Relaxed structures from a DFT study of interstitial H near the interface of SiO2 on Si(001) (model 2)

They can include metastable forms and reference structures, such as a clean host or a free molecule. Learned potentials proposed many of the starting structures, and made any amorphous part.

A periodic cell (H13O168Si334, charge +1), relaxed in HSE06:
515
Lattice="12.1738 12.1738 0 -12.1738 12.1738 0 0.0833 -0.0539 29.9199" pbc="T T T"
H -0.066 8.158 0.072
H -0.072 20.337 0.076
Si -3.123 6.94 0.227
Si -3.127 19.117 0.229
Si -5.147 10.745 0.544
Si 7.019 10.74 0.554
Si 4.104 5.257 0.681
O -4.332 7.927 0.689
O 7.835 7.921 0.698
Si 4.109 17.424 0.693
Si -11.238 12.568 0.819
Si 0.932 12.574 0.835
O -3.576 5.572 0.959
O -3.573 17.742 0.951
Si -2.125 3.003 1.106
O 3.896 6.805 1.091
Si -1.025 7.745 1.109
Si -2.122 15.18 1.103
O 3.896 18.973 1.095
Si -1.029 19.92 1.113
Si 0.009 4.094 1.233
O -10.128 11.422 1.172
O 2.045 11.427 1.176
H -8.645 13.398 1.169
H 3.526 13.397 1.181
Si -7.258 13.929 1.242
Si 4.913 13.926 1.25
Si 0.011 16.269 1.24
Si -1.264 11.634 1.28
Si 10.91 11.633 1.273
O 2.987 9.1 1.914
O 2.989 21.271 1.912
Si -4.86 8.847 1.955
Si 7.309 8.843 1.963
Si -6.018 12.223 2.224
Si 6.152 12.22 2.232
Si 1.13 2.33 2.294
Si -3.439 4.586 2.255
Si 1.129 14.508 2.307
Si -3.439 16.762 2.252
Si 3.545 7.654 2.437
Si -7.433 15.934 2.376
Si 4.742 15.929 2.389
Si 3.548 19.826 2.439
Si -0.128 6.063 2.481
Si -1.179 9.647 2.483
Si -9.657 10.561 2.474
Si 2.514 10.563 2.478
Si -2.25 13.321 2.495
Si 9.925 13.316 2.495
Si -0.128 18.24 2.484
Si -1.18 21.823 2.484
Si -6.58 8.009 3.526
Si 5.589 8.008 3.53
Si -5.437 16.446 3.547
Si -3.142 9.191 3.634
Si 9.03 9.19 3.635
Si -7.813 11.498 3.623
Si 4.357 11.496 3.632
Si -4.24 12.835 3.646
Si 7.935 12.83 3.648
Si 6.74 16.443 3.553
Si 2.956 3.003 3.677
Si 1.792 6.675 3.713
Si 2.955 15.176 3.688
Si 1.794 18.85 3.716
Si -1.901 5.455 3.84
Si 0.635 10.22 3.844
Si -1.903 17.632 3.839
Si 0.637 22.392 3.842
Si -0.521 1.809 3.877
Si -0.527 13.987 3.885
Si -6.038 6.128 4.904
Si 6.132 6.127 4.906
Si -7.229 9.722 5.029
Si 4.939 9.717 5.035
Si -3.679 10.998 5.028
Si 8.493 10.993 5.03
Si -8.491 13.342 4.974
Si 3.677 13.339 4.986
Si 7.312 14.647 5
Si -4.864 14.653 4.997
Si 2.393 4.834 5.051
Si -2.534 7.353 5.053
Si 0.047 12.107 5.138
Si 2.392 17.01 5.056
Si -2.536 19.526 5.055
Si 0.051 24.278 5.135
Si -1.195 3.649 5.164
Si 1.223 8.427 5.179
Si -1.201 15.829 5.168
Si 1.226 20.602 5.181
Si 4.292 5.48 6.309
Si 4.296 17.653 6.307
Si -4.315 6.706 6.412
Si -0.673 7.888 6.44
Si -9.063 9.099 6.409
Si 3.103 9.095 6.413
Si -5.466 10.369 6.415
Si 6.707 10.361 6.417
Si -1.837 11.544 6.414
Si 10.339 11.537 6.408
Si -10.273 12.74 6.415
Si 1.892 12.739 6.426
Si -6.685 14.008 6.352
Si 5.49 14.001 6.355
Si -3.062 15.21 6.432
Si 9.117 15.201 6.429
Si -4.317 18.877 6.413
Si -0.672 20.059 6.438
Si 0.622 4.27 6.489
Si 0.619 16.445 6.491
Si 3.681 7.269 7.747
Si -6.073 12.198 7.744
Si 6.096 12.185 7.746
Si -7.287 15.838 7.715
Si 4.889 15.834 7.712
Si 3.692 19.447 7.741
Si 1.261 2.398 7.768
Si -3.664 4.871 7.758
Si -0.026 6.089 7.818
Si -4.889 8.538 7.769
Si 7.279 8.529 7.774
Si -1.235 9.731 7.785
Si -9.679 10.929 7.775
Si 2.482 10.921 7.78
Si -2.436 13.374 7.768
Si 9.742 13.362 7.765
Si 1.247 14.576 7.778
Si -3.671 17.049 7.77
Si -0.027 18.263 7.82
Si -1.232 21.9 7.783
Si -0.583 1.78 9.108
Si 3.075 3.046 9.112
Si -1.85 5.463 9.148
Si 1.836 6.716 9.123
Si -6.701 7.921 9.129
Si 5.464 7.916 9.134
Si -3.065 9.131 9.126
Si 9.111 9.118 9.126
Si 0.619 10.338 9.117
Si -7.873 11.587 9.127
Si 4.293 11.57 9.124
Si -4.252 12.772 9.119
Si 7.924 12.751 9.114
Si -0.596 13.963 9.126
Si 3.076 15.209 9.107
Si -5.484 16.427 9.128
Si 6.699 16.419 9.114
Si 1.845 18.887 9.11
Si 0.631 22.508 9.103
Si -1.85 17.636 9.157
Si -1.222 3.6 10.45
Si 2.465 17.051 10.441
Si 2.447 4.875 10.456
Si -6.053 6.098 10.457
Si 6.094 6.098 10.476
Si -2.447 7.321 10.476
Si 1.223 8.537 10.502
Si -7.288 9.766 10.482
Si 4.866 9.752 10.491
Si 8.523 10.934 10.495
Si -3.643 10.961 10.491
Si 0.016 12.144 10.507
Si -8.487 13.401 10.496
Si 3.669 13.379 10.487
Si -4.882 14.577 10.477
Si 7.294 14.561 10.457
Si -1.237 15.784 10.48
Si -2.444 19.49 10.489
Si 1.25 20.713 10.487
Si 0.038 24.309 10.493
Si 0.601 4.255 11.777
Si 4.274 5.484 11.823
Si -4.253 6.729 11.842
Si -0.64 7.951 11.839
Si -5.47 10.381 11.84
Si 6.689 10.354 11.85
Si 10.373 11.516 11.846
Si 9.127 15.132 11.793
Si -3.068 15.157 11.842
Si 0.629 16.411 11.767
Si 4.304 17.647 11.793
Si -4.264 18.902 11.845
Si -0.607 20.114 11.827
Si -9.111 9.19 11.851
Si 3.037 9.188 11.862
Si -1.812 11.529 11.873
Si 1.855 12.747 11.863
Si -10.304 12.755 11.854
Si -6.678 13.992 11.89
Si 5.49 13.96 11.854
Si 1.243 2.443 13.124
Si -3.664 4.815 13.072
Si -0.071 6.077 13.104
Si 3.675 7.336 13.135
Si 1.265 14.62 13.139
Si -3.716 17.022 13.126
Si 0.021 18.257 13.09
Si 3.743 19.509 13.101
Si -4.803 8.608 13.2
Si 7.323 8.565 13.221
Si -2.452 13.337 13.227
Si 9.719 13.311 13.193
Si 4.921 15.826 13.16
Si -7.249 15.863 13.211
Si -1.2 9.739 13.306
Si -9.707 10.967 13.313
Si 2.415 10.953 13.328
Si -6.122 12.141 13.265
Si 6.023 12.12 13.252
Si -1.126 21.909 13.285
Si 1.878 18.906 14.344
Si -0.578 1.795 14.442
Si 1.766 6.757 14.35
Si -1.851 17.529 14.406
Si 3.076 3.034 14.478
Si -1.905 5.414 14.451
Si 5.484 7.947 14.532
Si -6.621 7.956 14.495
Si -0.557 14.004 14.462
Si 3.106 15.209 14.488
Si 6.761 16.418 14.509
Si 9.125 9.241 14.63
Si -4.292 12.712 14.605
Si 7.872 12.686 14.562
Si -5.442 16.497 14.635
Si -3.032 9.177 14.691
Si 0.584 10.37 14.745
Si -7.887 11.503 14.743
Si 4.238 11.513 14.726
Si 0.654 22.561 14.741
Si -2.1 19.503 15.531
Si 2.41 4.951 15.634
Si 2.592 17.157 15.675
Si -1.252 3.575 15.78
Si -5.786 6.186 15.779
Si -2.769 7.113 15.838
Si 7.388 14.585 15.84
Si -1.151 15.799 15.836
Si 1.108 8.367 15.94
Si -8.517 13.456 15.941
Si -4.773 14.62 15.883
Si 1.428 20.608 15.886
Si -0.02 0.153 16.011
Si 6.075 6.196 15.972
Si -0.013 12.341 16.011
Si 3.663 13.457 15.959
Si -7.22 9.585 16.103
Si 4.798 9.586 16.077
Si 8.475 10.995 16.132
Si -3.658 11.004 16.151
O -4.29 6.647 16.411
Si 0.544 4.466 16.942
Si 3.964 6.02 17.013
Si 0.677 16.722 16.977
Si 4.298 18.168 17.005
Si -0.714 7.287 17.102
O -4.91 18.883 17.056
Si -0.321 19.612 17.05
Si 10.103 12.408 17.241
Si -2.048 12.457 17.242
Si 5.577 14.089 17.2
Si -6.643 14.171 17.194
Si 9.32 14.728 17.184
Si -2.811 14.784 17.199
Si 3.122 8.26 17.272
Si -10.385 13.109 17.338
Si 1.789 13.124 17.343
Si 3.374 20.389 17.279
Si 6.723 9.912 17.455
O -0.086 5.854 17.571
Si -5.377 10.004 17.554
O 0.107 18.147 17.614
O -6.936 15.556 17.99
O 5.345 15.411 18.12
H -10.021 11.981 18.228
H 2.157 12.008 18.247
O 6.058 12.89 18.184
Si 7.342 7.75 18.336
O -6.244 13.065 18.304
O -0.782 20.511 18.297
Si 1.434 3.019 18.515
O -0.859 8.086 18.496
Si 1.486 15.212 18.533
O -3.095 3.298 18.647
Si 4.206 4.421 18.679
O -3.024 15.548 18.656
Si 4.332 16.537 18.687
O 2.943 8.563 18.878
O -3.3 19.892 18.931
O 3.036 20.662 18.862
Si 6.04 11.509 19.02
Si -6.171 11.631 19.031
O 2.931 15.792 19.025
O 2.857 3.608 19.079
O 9.781 10.124 19.232
O -2.264 10.157 19.173
Si -1.984 20.758 19.34
O -3.342 7.85 19.436
Si -4.881 8.428 19.374
Si -1.677 11.646 19.398
Si 10.445 11.592 19.404
O -5.94 7.188 19.524
O 6.319 7.237 19.491
Si -1.927 8.636 19.548
O -7.646 11.308 19.624
O 4.548 11.328 19.624
O 0.417 2.946 19.77
O -0.109 11.667 19.846
O 0.528 15.153 19.834
O -0.154 23.782 19.833
O 4.929 4.989 20.003
O 4.938 17.109 20.064
O 7.089 11.595 20.25
Si 8.853 15.328 20.25
O -5.125 11.732 20.265
Si -3.24 15.387 20.259
Si 2.939 8.327 20.484
O 7.847 14.096 20.524
O -4.253 14.166 20.523
Si 2.91 20.459 20.468
Si 5.434 6.41 20.587
H -5.076 9.259 20.582
O -2.528 12.241 20.639
O 9.637 12.237 20.647
Si 5.379 18.544 20.653
O -9.874 12.143 20.756
O 2.335 12.169 20.785
O 1.384 20.061 20.831
O -1.327 20.538 20.782
O 4.109 7.285 20.916
O -1.821 15.067 20.949
O -1.903 2.848 20.952
O -3.972 4.454 20.967
O 1.462 7.875 20.956
O -1.176 8.633 20.963
Si -8.547 11.221 20.959
Si 3.664 11.25 20.974
Si -4.046 12.648 21.032
Si 8.102 12.583 21.031
O -3.899 16.676 20.985
O 4.024 19.386 20.981
Si -11.45 12.064 21.134
Si -0.317 2.732 21.183
O -8.968 9.687 21.195
O 3.244 9.72 21.221
Si 0.761 12.075 21.164
Si -0.245 14.918 21.226
Si -0.044 19.981 21.6
O 0.156 1.283 21.708
Si 0.037 7.881 21.727
O 0.186 13.458 21.75
O -0.451 6.348 21.81
H 7.522 9.292 21.757
O -0.404 18.424 21.765
O -5.863 6.002 21.932
O -5.834 18.186 21.875
H 7.559 8.726 22.239
O -7.664 11.683 22.218
O 4.554 11.717 22.225
O 0.081 3.817 22.291
O 0.64 10.954 22.289
Si 7.32 16.949 22.304
Si -4.831 16.971 22.294
O 0.61 23.132 22.271
O 0.141 15.953 22.384
H 7.912 12.44 22.475
H -4.219 12.511 22.478
O -5.609 15.61 22.732
O 6.547 15.593 22.756
Si -0.18 5.255 22.954
Si -0.153 17.413 22.982
O -0.009 20.77 23.022
O 0.115 8.612 23.177
Si 0.01 22.319 23.506
O -3.931 5.197 23.57
Si 0.043 10.187 23.561
O -3.941 17.398 23.582
O 1.138 5.735 23.726
O -7.202 13.719 23.715
O -1.466 10.728 23.798
O 10.694 10.71 23.797
Si -7.591 12.158 23.755
Si 4.598 12.169 23.772
O 4.962 13.734 23.76
O 1.139 17.952 23.757
O -1.376 5.287 24.02
O -1.379 17.477 24.012
Si -6.08 14.813 24.067
Si 6.096 14.812 24.102
O -9.042 11.885 24.417
O 3.146 11.896 24.424
Si -2.764 4.778 24.62
O -6.47 11.372 24.596
O 5.713 11.38 24.614
Si -2.765 16.971 24.62
O -2.639 15.36 24.747
O -2.631 3.168 24.75
O -3.975 10.627 24.777
O 8.199 10.615 24.802
O -4.854 14.047 24.812
O 7.326 14.034 24.827
O 0.981 22.54 24.79
O 0.966 10.479 24.862
O 3.214 5.223 25.041
O 5.595 6.341 24.959
O -5.853 8.864 24.971
O 6.308 8.865 24.972
Si -2.457 11.093 25.025
Si 9.718 11.077 25.033
O 3.223 17.392 25.049
O 5.598 18.516 24.975
O -6.735 15.899 25.053
O 5.464 15.906 25.094
Si 1.629 5.388 25.208
O -2.532 12.712 25.204
O 9.649 12.696 25.214
Si 1.642 17.576 25.228
Si -5.457 10.382 25.347
Si 6.713 10.377 25.363
Si -3.355 14.09 25.438
Si 8.827 14.076 25.446
Si 4.726 5.086 25.497
Si -9.817 10.924 25.453
Si 2.377 10.971 25.493
Si 4.733 17.263 25.519
O 0.966 3.965 25.647
O 0.962 16.157 25.653
Si -6.138 7.59 25.902
Si 6.024 7.586 25.895
O -8.871 9.687 25.885
O 3.297 9.707 25.9
O -3 5.455 26.074
O -2.994 17.646 26.076
O 1.241 6.614 26.195
O -1.876 10.199 26.236
O 1.265 18.798 26.223
O -1.864 22.352 26.235
O -9.287 14.573 26.582
O 2.896 14.615 26.572
O 7.348 7.232 26.747
Si 1.367 2.892 26.798
O -4.814 7.232 26.751
O -10.109 11.71 26.828
Si 1.37 15.082 26.801
O 0.423 1.553 26.856
O -7.332 7.899 26.942
O 4.825 7.889 26.93
O 2.126 11.759 26.876
O 0.436 13.736 26.859
O 6.639 10.539 26.99
O -5.525 10.552 26.974
O -3.418 14.377 27.024
O 8.763 14.369 27.03
O 4.734 5.137 27.111
O 4.73 17.32 27.133
H -8.561 14.808 27.165
H 3.613 14.803 27.184
Si -3.912 6.01 27.291
Si -8.455 8.99 27.293
Si 3.71 8.983 27.295
Si -3.914 18.193 27.29
O -0.175 8.503 27.501
O -0.167 20.677 27.524
Si 1.064 7.425 27.586
Si -1.058 9.878 27.579
Si 1.08 19.607 27.612
Si -1.066 22.041 27.593
Si -11.298 12.384 27.676
Si 0.893 12.4 27.688
O -4.876 16.973 27.773
O 7.295 16.969 27.777
O 2.401 8.282 27.928
O -0.173 11.204 27.868
O 2.414 20.472 27.944
O -0.204 23.38 27.89
O -6.756 15.081 28.098
O 5.411 15.077 28.106
O 1.167 3.68 28.177
O 1.165 15.865 28.182
Si -6.41 16.669 28.158
Si 5.762 16.666 28.17
O -7.764 10.046 28.32
O 4.405 10.024 28.336
O 5.467 12.449 28.3
O -6.695 12.459 28.288
Si -6.354 10.864 28.358
Si 5.809 10.853 28.373
O -3.042 6.572 28.542
O -2.883 12.33 28.526
O 9.277 12.318 28.53
Si -3.309 13.89 28.544
Si 8.86 13.88 28.55
O -3.049 18.76 28.541
O 0.892 6.271 28.729
O -2.176 9.79 28.771
O 0.911 18.454 28.754
O -2.195 21.95 28.774
Si -6.325 13.837 29.055
Si 5.841 13.831 29.061
O -10.884 12.873 29.167
O 1.273 12.894 29.186
Si 1.296 4.794 29.315
O -4.732 13.974 29.297
O 7.435 13.969 29.298
Si 1.305 16.969 29.327
O -2.329 2.643 29.422
O -2.326 14.829 29.416
Si -2.782 11.092 29.601
Si 9.382 11.082 29.606
O -6.703 17.294 29.609
O 5.48 17.283 29.625
O 2.855 4.757 29.799
O 2.864 16.917 29.809
